First-principles data

A pair of substitutional magnesium (replacing molybdenum) and interstitial nitrogen atoms in Mo (Im-3m) (2.25 Å pair in a 108-site cell, 4 host atoms common to both first shells, N–Mo coordination number 5) was studied in DFT (r2SCAN) (remark: not checked against measurements; the interaction reaches far, so further shells and periodic images may matter), where its binding energy (positive for attraction) equals 0.464 eV.